Calculated properties

When the (11-20) surface of SnAg3Mg4 (R-3m) (11.8 Å slab) is calculated with r2SCAN+D3(BJ)-ATM+SOC, the mean density of states in a window of roughly ±0.2 eV centred on EF is 0.341 states/eV per atom.

We ran DFT (LDA) on Ni5Ga2Sb (I4/mmm) (remark: doubtful: the average over energy may be far from the value at the Fermi level itself, and can even change the other way) and found that its mean density of states in a window of roughly ±0.2 eV centred on EF is 0.543 states/eV per atom.

We ran r2SCAN+SOC on the (110) surface of Hf3Se (Cmcm) (10.1 Å slab) and found that its mean density of states in a window of roughly ±0.2 eV centred on EF is 0.858 states/eV per atom.

We ran DFT-PBEsol on the (11-20) surface of Y4SeS2 (R-3m) (3.8 Å slab) and found that its mean density of states in a window of roughly ±0.2 eV centred on EF is 1.040 states/eV per atom.

We ran DFT-r2SCAN on MgVCo2 (P4/mmm) and found that its mean density of states in a window of roughly ±0.2 eV centred on EF is 0.483 states/eV per atom, its mean Fermi velocity ⟨vF⟩ is 3.423 10⁵ m/s, its spin polarization near EF is 39.78 % and its maximum spin magnetic moment on a single atom is 1.085 μ_B.

When the (110) surface of GaCuNiRh (F-43m) (10.2 Å slab) is calculated with DFT-HSE06, the mean density of states in a window of roughly ±0.2 eV centred on EF is 0.274 states/eV per atom.

We ran DFT (LDA) on a thin (001)-oriented layer of InZn2La (approximately 8 Å thick, indexed in the ordered unit cell, with Cd on the outermost In sites) and found that its mean density of states in a window of roughly ±0.2 eV centred on EF is 0.741 states/eV per atom.

When Ti4Ru5Ge (P4/mmm) is calculated with v2-sregTM (remark: doubtful), the mean density of states in a window of roughly ±0.2 eV centred on EF is 0.218 states/eV per atom.

When the (111) surface of Zr6In2N (Fm-3m) (20.6 Å film) is calculated with DFT-HSE06, the mean density of states in a window of roughly ±0.2 eV centred on EF is 0.921 states/eV per atom.

When Ta2WC3 (I4/mmm) is calculated with DFT-r2SCAN, the mean density of states in a window of roughly ±0.2 eV centred on EF is 0.364 states/eV per atom.

When the (010) surface of GaCuV2 (P2_1/m) (9.4 Å slab) is calculated with DFT (LDA), the mean density of states in a window of roughly ±0.2 eV centred on EF is 0.784 states/eV per atom.

When the (10-10) surface of V2ScB6 (P6/mmm) (18.1 Å slab) is calculated with r2SCAN+D3(BJ)-ATM, the mean density of states in a window of roughly ±0.2 eV centred on EF is 0.269 states/eV per atom.